Simulation summary

[r2SCAN] Ni₃Ag₆InSb (Cm), uniaxial strain ε = -1% along [010]: density of states within about 0.4 eV of the Fermi energy = 0.482 states/eV per atom
[EAM (force field)] FeCo₃Ni₂ (Cmmm): average volume per atom = 11.1 Å³/atom
[PBEsol] AuAg₄CuSn₄ (Pm), under biaxial strain of -1% in the (001) plane: calculated electronic band gap = 0.00 eV
[PBEsol] Cs₂SnCl₂At₂ (I4/mmm), at 2 GPa: hole effective mass (harmonic mean over directions) = 0.178 m0
[rVV10] C₅H₅F₃GaN (P2₁/c): calculated electronic band gap = 3.46 eV
[MACE-MPA-0 (machine-learned potential)] Rb₂LiCrI₆ (P3̄m1), under biaxial strain of -0.75% in the (0001) plane: strain-induced change in total energy = 0.325 meV per atom, average in-plane stress (σ_xx + σ_yy)/2 (tensile > 0) = -0.177 GPa
[GAM] W₂C (Pnma): average volume per atom = 12.2 Å³/atom
[PBEsol] AgAu₃O₄ (P1): density of states within about 0.4 eV of the Fermi energy = 0.258 states/eV per atom, E − E(P1̄ order, 46% unlike pairs) = 3.031 meV per atom
[MACE-MPA-0 (machine-learned potential)] rock-salt LaS (Fm3̄m): G_H = 39.33 GPa, VRH-averaged elastic modulus E = 101.6 GPa, elastic tensor component C11 = 187.8 GPa, elastic tensor component C12 = 28.07 GPa, elastic tensor component C44 = 23.44 GPa, Poisson's ratio (Voigt–Reuss–Hill average) = 0.292
[MS-B86bl] LiNbO3-type ZnGeO₃: median optical transition energy = 9.270 eV
[PET-OMat-S+D3(BJ) (machine-learned potential)] NaBaZnSb (F4̄3m), at the lattice parameters of NaBaHgSb: v_L (polycrystal) = 2.881 km s⁻¹, aggregate shear-wave velocity V_S = 1.525 km s⁻¹, θ_D^el = 160.6 K
[BEEF-vdW] Mg₂ZnHgSe₄ (Cm), uniaxial strain ε = +1% along [100]: average volume per atom = 27.6 Å³/atom
[r2SCAN] Cr₃NiP₄ (Cm) (remark: doubtful: it includes the strain energy of another functional's geometry): E − E(Pm ordering) = 34.94 meV per atom
[HSE03] Cs₂Hg₂Te₃ (C2/m), strained +3% in shear between [100] and [010]: calculated electronic band gap = 0.70 eV
[HSE12] AgAl₃In₂Se₈ (P4̄): calculated minimum direct band gap = 2.302 eV, median optical transition energy = 6.722 eV
[SCAN] CuScSeTe (R3m), uniaxially strained by -4.5% along [112̄0], zero transverse strain: calculated electronic band gap = 0.00 eV
[PBEsol+SOC] Co₂B (I4/mcm), spin-polarized, FM: magnetic moment per atom = 0.59 Bohr magnetons per atom [experimental value: Co2B (I4/mcm): saturation moment per atom 0.507 μB (printed per 3d atom)]
[PBEsol] SiPtGe (Pnma), at the lattice parameters of SiCoGe: density of states within about 0.4 eV of the Fermi energy = 0.226 states/eV per atom
[HSE06] Pt₃CuAl₂ (P3m1), at the lattice parameters of Ni₃CuAl₂: calculated electronic band gap = 0.00 eV
[r2SCAN] MgSb₂O₆ (P4̄2₁m): elastic tensor component C44 = 85.13 GPa, Poisson's ratio (Voigt–Reuss–Hill average) = 0.278, v_L (polycrystal) = 7.087 km s⁻¹, aggregate shear-wave velocity V_S = 3.927 km s⁻¹, θ_D^el = 576.8 K
[SOGGA11] MgMn₂Al₅ (I4/mmm): magnetic moment per atom = 0.00 Bohr magnetons per atom
[PBEsol] TaMo₃O₈ (R3̄), at the lattice parameters of TaRu₃O₈: magnetic moment per atom = 0.49 Bohr magnetons per atom
[HSE06] Ge₂ZnO₃ (P2₁/m), at the lattice parameters of Sn₂ZnO₃: calculated minimum direct band gap = 2.573 eV, hole effective mass (harmonic mean over directions) = 2.829 m0
[HSE06] La₃In₃Se₂S₄ (P1), at the lattice parameters of Y₃In₃Se₂S₄: calculated electronic band gap = 1.18 eV